CoPdNi2 (Cm), neutral Co-on-Pd antisite, 36-atom cell
functional: SOGGA
remark: doubtful
total spin moment ms of the cell: 31.62 μ_B

gamma-TaNO, Na_Ta defect (next to 4 N and 2 O), 1/16 substitution
functional: r²SCAN+rVV10
remark: doubtful: the cell isn't fully relaxed
substitution energy: 7.40 eV

CsAsS₃ (Immm, No. 71)
functional: HSE
volume per atom: 34.3 Å3/atom

Li₂FeAlO₄ (Pmn2₁, No. 31), Fe_Al (q = 0) defect, 32 atoms per supercell, pure elements as reference
functional: GGA-PBEsol
remark: doubtful
formation energy: 5.20 eV

HfZrGe₂O₈ (Pm, No. 6), Vac_O (q = 0) defect (site 1 of 8), 24 atoms per supercell, pure elements as reference
functional: r²SCAN
formation energy: 4.93 eV

Mn₄FePt₃ (Pmmm, No. 47)
functional: GGA-PBEsol
volume per atom: 13.6 Å3/atom

InGaPSb (Pmm2, No. 25), Vac_Ga (q = 0) defect (next to 2 P and 2 Sb), 32 atoms per supercell, pure elements as reference
functional: r²SCAN
remark: doubtful
formation energy: 2.54 eV

Cr₃B₂ (P4/mbm, No. 127), (101)-oriented surface, 8.9 Å thick film
functional: r²SCAN
remark: doubtful: the cells may be in different spin or electronic states, so their differences needn't come from the stated change
WF: 4.18 eV